unpassivated, adsorbate-free Si(001) surface, 2×1, reaction Si3H8(g) → SiH(SiH3)2* + H* (dissociative adsorption) at neighbouring atoms of two dimers in one row (bare Si and bare Si), 2.36 nm² cell | r2SCAN+rVV10 | zero-point correction to the activation barrier (from the adsorbed state): -0.06 eV | zero-point correction to the transition-state energy (relative to the separated reactants): -0.04 eV | zero-point correction to the adsorption energy before reaction: 0.02 eV
OH-covered a-SiO₂ with 4.1 OH nm⁻², reaction O-H* + SiMe3(OEt) → O-SiMe3* + EtOH (first ligand exchange), 1.45 nm² cell | r2SCAN+rVV10 (remark: one patch of a glass that a learned potential made) | zero-point correction to the activation barrier (from the adsorbed state): 0.03 eV | zero-point correction to the transition-state energy (relative to the separated reactants): 0.07 eV | zero-point correction to the adsorption energy before reaction: 0.04 eV | zero-point correction to the reaction energy (from the separated reactants to the separated products): 0.02 eV